First-principles data

Q: What does r²SCAN+rVV10 give for the reaction N-H* + Hf(MeCp)2Me(OMe) → N-Hf(MeCp)2(OMe)* + CH4 (Hf(MeCp)2Me(OMe) = methoxo(methyl)bis(methylcyclopentadienyl)hafnium) at a full inhibitor layer of acetic acid (bound by AcOH + NH2* → C2H3O2* + NH3; 4.3 per nm²), less one molecule per cell, on amorphous Si3N4 with 4.3 NH2 and 4.3 NH per nm² (1.16 nm² cell) (remark: not checked against measurements; a spectator ligand has slipped on or left its metal; its edge-sharing tetrahedra may be unusually reactive; one patch of a glass that a learned potential made; the slab has a lower form)?
A: The transition-state energy (relative to the separated reactants) is 1.04 eV, the activation barrier (from the adsorbed state) is 2.11 eV, the shift of the transition-state energy by the inhibitor (inhibited less uninhibited surface, each at its best site) is 1.02 eV, the reaction energy (from the separated reactants to the adsorbed products) is -1.00 eV and the reaction energy (from the separated reactants to the separated products) is -1.00 eV.

Task: estimate the rev-vdW-DF2 on r²SCAN+rVV10 geometries result for the reaction Si-O + HF → Si-F + H-O of one molecule with one Si-O bond in normal-density amorphous SiO₂ generated by bond switching (one scissile bond of 1.64 Å selected for a low-lying transition state, with 4 O around the target Si and 2 Si around the leaving O, whose other bond is at 129° to it) (remark: barely checked against measurements; the glass is a bond-switching model; probably about 0.2 eV too low, to judge by coupled cluster on molecules; the highest of 2 saddles).
Answer: transition-state energy (relative to the free gas and the empty glass) 0.38 eV and activation barrier (from the molecule's lowest state beside the bond) 0.89 eV

Q: What does r²SCAN+rVV10 give for the reaction Hf(NMe2)4 → C8H23HfN4* + H* (by C-H scission; Hf(NMe2)4 = tetrakis(dimethylamido)hafnium) at a full inhibitor layer of butanoic acid (bound by nPrCOOH → C4H7O* + O* + ½ H2; 4.0 per nm²), less one molecule per cell, on bare W(110) (1.48 nm² cell) (remark: not checked against measurements)?
A: The transition-state energy (relative to the separated reactants) is -0.81 eV, the activation barrier (from the adsorbed state) is 0.43 eV, the shift of the transition-state energy by the inhibitor (inhibited less uninhibited surface, each at its best site) is 2.81 eV and the reaction energy (from the separated reactants to the adsorbed products) is -1.73 eV.

Q: What does rev-vdW-DF2//r²SCAN+rVV10 give for the reaction Ru(cymene)(chd) → C16H21Ru* + H* (by C-H scission; Ru(cymene)(chd) = (1,3-cyclohexadiene)(p-cymene)ruthenium) at a full inhibitor layer of acetic acid (bound by AcOH → C2H3O2* + ½ H2; 7.6 per nm²) on pristine Ru(0001) (1.57 nm² supercell) (remark: not checked against measurements; from a constrained structure, not a true saddle; the inhibitors move aside, over an unknown barrier)?
A: The transition-state energy (relative to the separated reactants) is 4.38 eV, the activation barrier (from the adsorbed state) is 4.86 eV and the shift of the transition-state energy by the inhibitor (inhibited less uninhibited surface, each at its best site) is 6.21 eV.

Q: What does r²SCAN+rVV10 give for the reaction O-H* + HfCp2Me2 → O-Hf(C5H5)Me2* + CpH (HfCp2Me2 = bis(cyclopentadienyl)dimethylhafnium) at a full inhibitor layer of acetylacetone (enol) (bound by Hacac + OH* → C5H7O2* + H2O; 3.3 per nm²), less one molecule per cell, on non-crystalline HfO₂ with 6.7 surface OH groups per square nanometer (1.19 nm² supercell) (remark: not checked against measurements; from a constrained structure, not a true saddle; one patch of a glass that a learned potential made)?
A: The transition-state energy (relative to the separated reactants) is 3.50 eV, the activation barrier (from the adsorbed state) is 4.12 eV and the shift of the transition-state energy by the inhibitor (inhibited less uninhibited surface, each at its best site) is 3.53 eV.

Q: What does rev-vdW-DF2//r²SCAN+rVV10 give for the reaction Mo(CO)6 → Mo(CO)5* + CO* at a full inhibitor layer of butanoic acid (bound by nPrCOOH → C4H7O* + O* + ½ H2; 3.9 per nm²), less one molecule per cell, on bare Mo(110) (1.54 nm² cell) (remark: not checked against measurements; a higher saddle may lie on the way; from a constrained structure, not a true saddle)?
A: The transition-state energy (relative to the separated reactants) is -0.47 eV and the shift of the transition-state energy by the inhibitor (inhibited less uninhibited surface, each at its best site) is 4.16 eV.

Q: What does r²SCAN+rVV10 give for the reaction O-H* + MoO2Cl2 → O-MoO2Cl* + HCl at a full inhibitor layer of CF3COOH (bound by CF3COOH + OH* → C2O2F3* + H2O; 3.6 per nm²), less one molecule per cell, on non-crystalline Al₂O₃ with 7.2 surface OH groups per square nanometer (1.11 nm² supercell) (remark: not checked against measurements; one patch of a glass that a learned potential made; the slab has a lower form)?
A: The transition-state energy (relative to the separated reactants) is -0.31 eV, the activation barrier (from the adsorbed state) is 0.89 eV, the reaction energy (from the separated reactants to the adsorbed products) is -0.65 eV and the reaction energy (from the separated reactants to the separated products) is -0.22 eV.

Task: estimate the rev-vdW-DF2//r²SCAN+rVV10 result for the reaction HfCl4 → HfCl3* + Cl* at a full inhibitor layer of trichloro(propyl)silane (bound by Si(nPr)Cl3 → SiC3H7Cl2* + Cl*; 2.0 per nm²), less one molecule per cell, on bare Cu(111) (1.48 nm² cell) (remark: not checked against measurements).
Answer: transition-state energy (relative to the separated reactants) -0.70 eV, activation barrier (from the adsorbed state) 0.39 eV, shift of the transition-state energy by the inhibitor (inhibited less uninhibited surface, each at its best site) -0.06 eV and reaction energy (from the separated reactants to the adsorbed products) -0.90 eV

Q: What does optB88-vdW//r²SCAN+rVV10 give for the reaction MoO2Cl2 → MoO2Cl* + Cl* at a full inhibitor layer of acetylacetone (enol) (bound by Hacac → C5H7O2* + ½ H2; 3.4 per nm²), less one molecule per cell, on clean (100) surface of TiN (1.78 nm² supercell) (remark: not checked against measurements; its electronic state is in doubt; the top may be a constrained point on the way into the layer)?
A: The transition-state energy (relative to the separated reactants) is -0.91 eV and the shift of the transition-state energy by the inhibitor (inhibited less uninhibited surface, each at its best site) is 2.57 eV.

Task: estimate the rev-vdW-DF2//r²SCAN+rVV10 result for the reaction O-H* + HfCl4 → O-HfCl3* + HCl at a full inhibitor layer of butylphosphonic acid (bound by BuPO3H2 + OH* → PC4H10O3* + H2O; 3.4 per nm²), less one molecule per cell, on amorphous TiO2 with 4.1 OH per nm² (1.46 nm² cell) (remark: not checked against measurements; from a constrained structure, not a true saddle; one patch of a glass that a learned potential made; the products lie above the transition state; the reference layer relaxed to a lower form).
Answer: transition-state energy (relative to the separated reactants) 0.67 eV and shift of the transition-state energy by the inhibitor (inhibited less uninhibited surface, each at its best site) 1.84 eV